First-principles data

- BaSr<sub>2</sub>Ti<sub>3</sub>O<sub>9</sub> [No. 164], uniaxial [11-20] strain of +0.8%: rigid-ion Morse (force field) strain energy per atom 0.591 meV/atom, uniaxial stress (tension positive) 1.932 GPa
- HgTe [F-43m], -1% biaxial strain in the (110) plane: GGA-PBEsol strain energy per atom 1.408 meV/atom, mean in-plane stress σ<sub>∥</sub> (positive = tensile) -0.669 GPa
- Ga<sub>4</sub>In<sub>3</sub>P<sub>5</sub>As<sub>2</sub> [No. 160], (0001)-plane biaxial strain: -3%: GGA-PBEsol strain energy per atom 21.07 meV/atom, mean in-plane stress σ<sub>∥</sub> (positive = tensile) -5.010 GPa
- HfZrTi<sub>2</sub>Se<sub>8</sub>, 2D sheet, +1% in-plane uniaxial strain perpendicular to the shortest lattice vector, other dimensions fixed: r2SCAN meta-GGA strain energy per atom 0.779 meV/atom, in-plane uniaxial stress (+ tensile, − compressive) 0.729 N/m
- CsNaCd<sub>2</sub>Sb<sub>2</sub> [No. 164], uniaxial [1-100] strain of +3%: PET-MAD-S 1.6 (machine-learned potential) strain energy per atom 4.055 meV/atom, uniaxial stress (tension positive) 1.247 GPa
- In5Ga3Se8 [P3m1], +2% uniaxial strain along [11-20]: rev-vdW-DF2 strain energy per atom 1.991 meV/atom, uniaxial stress (tension positive) 1.139 GPa
- LaY2ScP4 [Imma], -2.25% biaxial strain in the (001) plane, other dimensions held: r2SCAN meta-GGA strain energy per atom 15.95 meV/atom, mean in-plane stress σ<sub>∥</sub> (positive = tensile) -5.114 GPa
- Nb<sub>2</sub>Co<sub>7</sub> [No. 12], (100)-plane biaxial strain: -0.8%: MACE-MPA-0 (machine-learned potential) strain energy per atom 1.442 meV/atom, mean in-plane stress σ<sub>∥</sub> (positive = tensile) -2.370 GPa